First-principles data

r²SCAN gives V3P in P42/n (no spin) an average volume per atom of 12.7 Å³ per atom. r²SCAN gives Sr3La2Sb4 in P41212 a theoretical smallest direct gap of 0.79 eV. r²SCAN gives triclinic Ba₂SiB₂F₁₄ in No. 2 a formation energy per atom of -3.63 eV atom⁻¹. r²SCAN+U gives cubic double perovskite IrNiSr₂O₆ a theoretical density of 7.11 g cm⁻³ and a signed distance to the hull of all other phases (positive above) of 10 meV/atom.